Calculated properties

When K₂NpTe₄Y in P2/m is calculated with HSE06, the calculated band gap E_g is 1.8 eV.
We ran HSE06 on needle-like HfSe₃Sr and found that its calculated band gap E_g is 1.8 eV.
When B₂MnO₄ in P2₁/c is calculated with HSE06, the calculated band gap E_g is 6.0 eV.
When PdPt₄S₈ in R3̄m is calculated with HSE06, the calculated band gap E_g is 0.0 eV.
When YSc3O6 in Ia-3 is calculated with HSE06, the calculated band gap E_g is 5.4 eV.
We ran HSE06 on Ca₇N₆Zr in Ibam and found that its calculated band gap E_g is 2.1 eV.
When As₂CoSr in Cmcm is calculated with r2SCAN, the calculated band gap E_g is 0.0 eV.
We ran GW (G0W0 from r2SCAN) on KNbNd₂O₆ in C2/m (remark: 4f levels left out) and found that its calculated band gap E_g is 5.7 eV.
We ran HSE06 on CuNiSb in F4̄3m and found that its calculated band gap E_g is 0.0 eV.
When Fr₂I₆Pu in Fm3̄m is calculated with HSE06, the calculated band gap E_g is 1.3 eV.
We ran r2SCAN+rVV10 on CaCdK₂P₂ in Ibam and found that its calculated band gap E_g is 1.6 eV.
We ran HSE06 on Ac2(CN2)NI in Cmmm and found that its calculated band gap E_g is 2.4 eV.
When F₆PuRb₃ in P2₁/c is calculated with HSE06, the calculated band gap E_g is 3.5 eV.
When Bi₃InO₇ in C222₁ is calculated with GW (G0W0 from HSE06), the calculated band gap E_g is 0.5 eV.
When Ca₂FeO₆Zn in R3̄ is calculated with HSE06, the calculated band gap E_g is 0.0 eV.
When Cl₂GePm₂ in R3̄m is calculated with HSE06 (remark: 4f levels left out), the calculated band gap E_g is 0.4 eV.
We ran HSE06 on Mg2Cr3TiS8 in R-3m and found that its calculated band gap E_g is 1.6 eV.
We ran GW (G0W0 from r2SCAN) on ordered CdTe₀.₇₅Se₀.₂₅ in P4̄3m and found that its calculated band gap E_g is 1.6 eV.
We ran HSE06 on Rb2LiAlP2 in Ibam and found that its calculated band gap E_g is 2.6 eV.
We ran r2SCAN on Pt₁₂Rh₃Zn in P4/mmm and found that its calculated band gap E_g is 0.0 eV.
When CaMoF6 in R-3 is calculated with HSE06, the calculated band gap E_g is 2.3 eV.
When Ba3Au2In7 in R-3m is calculated with r2SCAN, the calculated band gap E_g is 0.0 eV.
When CoVSe4 in Pmn21 is calculated with HSE06, the calculated band gap E_g is 0.0 eV.
We ran HSE06 on Ga₂MgS₄ in C2/c and found that its calculated band gap E_g is 3.2 eV.
We ran r2SCAN on Cu2SnS3 in Fdd2 and found that its calculated band gap E_g is 0.0 eV.
When Pd₇Sr₃Zn₂ in R3̄m is calculated with r2SCAN, the calculated band gap E_g is 0.0 eV.
When BEuO₄Sr in Pnma is calculated with HSE06, the calculated band gap E_g is 3.6 eV.
We ran HSE06 on Pa2N3F in C2/m and found that its calculated band gap E_g is 3.0 eV.
We ran HSE06 on AlS₄ThTl in P2₁/m and found that its calculated band gap E_g is 3.1 eV.
We ran HSE06 on La2Ag2SnSi in P3m1 and found that its calculated band gap E_g is 0.0 eV.
We ran HSE06 on Ba3ZrS5 in I4/mcm and found that its calculated band gap E_g is 2.3 eV.
We ran HSE06 on HfMnS₅Sr₂ in Cmc2₁ and found that its calculated band gap E_g is 1.9 eV.